Computed values

* Au$_{2}$SiBi in #166: r²SCAN colour CIELAB (L*) 90, colour CIELAB (a*) 2, colour CIELAB (b*) -1, colour CIELAB (C*) 2
* IrGa in C2/m: r²SCAN colour CIELAB (L*) 76, colour CIELAB (a*) 2, colour CIELAB (b*) 7, colour CIELAB (C*) 7
* HfVMo intermetallic in #74: r²SCAN colour CIELAB (L*) 84, colour CIELAB (a*) -2, colour CIELAB (b*) 2, colour CIELAB (C*) 2
* CaPd$_{2}$Al$_{9}$ intermetallic in #141: r²SCAN colour CIELAB (L*) 86, colour CIELAB (a*) 1, colour CIELAB (b*) 1, colour CIELAB (C*) 2
* La6NiIr2Pt in R3: r²SCAN colour CIELAB (L*) 73, colour CIELAB (a*) 1, colour CIELAB (b*) -1, colour CIELAB (C*) 1
* Ba$_{2}$Pd$_{3}$In$_{6}$ intermetallic in #189: r²SCAN colour CIELAB (L*) 85, colour CIELAB (a*) -9, colour CIELAB (b*) 15, colour CIELAB (C*) 18
* Pd$_{8}$Sb$_{2}$P in #12: r²SCAN colour CIELAB (L*) 76, colour CIELAB (a*) 1, colour CIELAB (b*) 6, colour CIELAB (C*) 6
* hafnium aluminum nitride Hf$_{6}$Al$_{2}$N in #225: r²SCAN colour CIELAB (L*) 74, colour CIELAB (a*) 7, colour CIELAB (b*) -3, colour CIELAB (C*) 8
* LaRh$_{3}$Sn$_{2}$ intermetallic in #183: r²SCAN colour CIELAB (L*) 75, colour CIELAB (a*) 5, colour CIELAB (b*) 8, colour CIELAB (C*) 9
* Ba3Ag2As4 in C2/m: r2SCAN+rVV10 colour CIELAB (L*) 67, colour CIELAB (a*) 0.00, colour CIELAB (b*) -2, colour CIELAB (C*) 2
* RhPdZn$_{2}$ intermetallic in #123: r²SCAN colour CIELAB (L*) 79, colour CIELAB (a*) 3, colour CIELAB (b*) 3, colour CIELAB (C*) 4
* LaAu$_{2}$Al$_{2}$ intermetallic in #129: r²SCAN colour CIELAB (L*) 77, colour CIELAB (a*) -3, colour CIELAB (b*) 0.00, colour CIELAB (C*) 3
* barium palladium platinum silicide Ba$_{2}$Pd$_{6}$PtSi in #12: r²SCAN colour CIELAB (L*) 78, colour CIELAB (a*) 0.00, colour CIELAB (b*) 1, colour CIELAB (C*) 1
* Ti$_{2}$VCo$_{3}$ intermetallic in #123: r²SCAN colour CIELAB (L*) 77, colour CIELAB (a*) 0.00, colour CIELAB (b*) -4, colour CIELAB (C*) 4
* ruthenium gallium germanide Ru$_{2}$GaGe in #123: r²SCAN colour CIELAB (L*) 70, colour CIELAB (a*) -4, colour CIELAB (b*) -10, colour CIELAB (C*) 11
* ordered ScAs$_{0.5}$P$_{0.5}$ in #123: r²SCAN colour CIELAB (L*) 70, colour CIELAB (a*) 0.00, colour CIELAB (b*) 2, colour CIELAB (C*) 2